formula & case & functional & remark & result \\
\hline
CuAu-type In$_{0.5}$Ga$_{0.5}$As & Te at the As position neighboring Zn at the Ga position, In and Ga in alternate (001) planes (the real alloy is mostly random), charge 0, atom: In with 3 As at 2.60 to 2.61 Å and 1 Te at 2.83 Å, 2.8 Å from the defect & r2SCAN & - & ground-state q$_{Bader}$(In) 0.70 e; change in In Bader charge relative to the perfect crystal -0.01 e \\
hydroxylated (0001) slab of wurtzite ZnO (bridging OH: 5.6 nm⁻²) & In atom (in C4H10In; bonded to 2 C, and to 2 O of the surface) of the adsorbed product of the step O-H* + InEt3 → O-InEt2* + C2H6, areal coverage of 0.92 per square nanometer & r2SCAN on r2SCAN+rVV10 geometries & the slab has an unscreened polarization field; the product may have lower forms & ground-state partial charge on In from Bader analysis 1.41 e; In Bader charge (core-hole state, incl. hole charge) 1.78 e; increase in the adsorbate's Bader electron population with the core hole (an overestimate of the charge transfer) 0.26 \\